DFT results

## SrCeInBr6 (P-31c)
HSE06 results
maximum absolute local magnetic moment on Ce (atomic-sphere integration): 0.99 Bohr magnetons

## FeNi8B2 (C2/m)
r2SCAN results
calculated Eg: 0.0 eV

## RuRhPt4 (P4/mmm)
r2SCAN results
bulk elastic modulus: 273 GPa

## LiCa3FeO6 (R-3c)
r²SCAN+U results
me* in the ab plane: 3.3 m₀
electron effective mass along [001]: 3.5 m₀

## Sc2IO6 (P42/mnm)
HSE06 results
calculated band gap with SOC: 0.00 eV

## La2ZnMnO6 (P21/c)
r²SCAN+U results
Curie-Weiss temperature θCW: -8.8 K

## garnet-type Mn3Cr2Ge3O12
r²SCAN+U results
bulk elastic modulus: 151 GPa

## K3Pa2PuTe6 (C2/m)
r²SCAN+rVV10 results
number of electrons in occupied 5f states per Pu atom: 5.6
Pu 5f-band center vs. EF (occupied states): -0.71 eV
number of electrons in occupied 5s states per Te atom: 1.7
Te 5s-band center vs. EF (occupied states): -11.53 eV
number of electrons in occupied 5p states per Te atom: 4.6
Te 5p-band center vs. EF (occupied states): -3.16 eV

## CsMgMn2I8 (R-3)
r²SCAN+U+rVV10 results
ΔHf: -0.9 eV atom⁻¹

## Li5WO5 (C2/m)
HSE06 results
calculated minimum direct energy gap: 1.46 eV

## Pt4AgAu4 (I4/mmm)
r2SCAN results
bulk elastic modulus: 191 GPa

## MgPt3Cu2 (Cmmm)
r2SCAN results
V/N: 14 Å³ per atom

## V5Ru6Si (P2/m)
r2SCAN results
main component Vzz of the EFG tensor at Si: -0.96 ×10²¹ V/m²
EFG asymmetry parameter η at the Si site: 0.75

## ordered LaTe0.75S0.25 (Cmmm)
r²SCAN+rVV10 results
real part of the relative permittivity at 633 nm: 0.26
ε2 at 633 nm: 3.1

## BaPdAsO6 (P312)
r2SCAN results
d(log moment)/d(log volume): 0.10
inverse volume compressibility: 102 GPa

## CuNb2CS2 (P3m1)
r2SCAN results
elastic tensor component C11: 268 GPa
elastic tensor component C12: 92.2 GPa
elastic tensor component C13: 115 GPa
elastic tensor component C33: 301 GPa
elastic tensor component C44: 64.3 GPa
elastic tensor component C14: 0.3 GPa